First-principles data

Q: What does r2SCAN+rVV10 give for orthorhombic H2O in Cmc21, no. 36?
A: The H–O nearest-neighbor distance is 0.99 Å.

Task: estimate the r2SCAN meta-GGA result for K2TiH2F8 in P21/c.
Answer: H–F nearest-neighbor distance 0.96 Å, Ti–F nearest-neighbor distance 1.85 Å and K–F nearest-neighbor distance 2.66 Å

Q: What does r2SCAN meta-GGA give for monoclinic AlFePt3 in C2/c, no. 15?
A: The Fe–Pt nearest-neighbor distance is 2.57 Å and the Pt–Al nearest-neighbor distance is 2.57 Å.

Task: estimate the r2SCAN meta-GGA result for orthorhombic Ac2Al3Si in Pmm2, no. 25.
Answer: Al–Si nearest-neighbor distance 2.50 Å, NN Al–Al separation 2.55 Å, Ac–Al nearest-neighbor distance 3.43 Å and Ac–Si nearest-neighbor distance 3.45 Å

Q: What does r2SCAN+U give for rhombohedral B2O6SrU in R-3, no. 148?
A: The B–O nearest-neighbor distance is 1.38 Å, the U–O nearest-neighbor distance is 2.27 Å and the Sr–O nearest-neighbor distance is 2.55 Å.

Task: estimate the r2SCAN meta-GGA result for Nb5RuIr4 in P4/mmm.
Answer: Nb–Ru nearest-neighbor distance 2.75 Å and Nb–Ir nearest-neighbor distance 2.80 Å

Q: What does r2SCAN meta-GGA give for orthorhombic Pd5RhSc2 in Pbam, no. 55?
A: The Sc–Pd nearest-neighbor distance is 2.76 Å, the Sc–Rh nearest-neighbor distance is 2.76 Å and the NN Pd–Pd separation is 2.80 Å.

Task: estimate the r2SCAN meta-GGA result for triclinic CsF6PuSn in P1, no. 1.
Answer: Sn–F nearest-neighbor distance 2.11 Å, Pu–F nearest-neighbor distance 2.24 Å and Cs–F nearest-neighbor distance 2.87 Å

Task: estimate the r2SCAN+rVV10 result for monoclinic CsRbS4W in P21/m, no. 11.
Answer: W–S nearest-neighbor distance 2.19 Å, Rb–S nearest-neighbor distance 3.30 Å and Cs–S nearest-neighbor distance 3.58 Å

Task: estimate the r2SCAN meta-GGA result for orthorhombic CaO5Ti2 in Cmcm, no. 63.
Answer: Ti–O nearest-neighbor distance 1.67 Å and Ca–O nearest-neighbor distance 2.24 Å

Task: estimate the r2SCAN meta-GGA result for tetragonal HfOS in P4/nmm, no. 129.
Answer: Hf–O nearest-neighbor distance 2.18 Å and Hf–S nearest-neighbor distance 2.75 Å

Task: estimate the r2SCAN meta-GGA result for cubic IrNiV6 in Pm-3, no. 200.
Answer: NN V–V separation 2.32 Å, V–Ni nearest-neighbor distance 2.62 Å and V–Ir nearest-neighbor distance 2.63 Å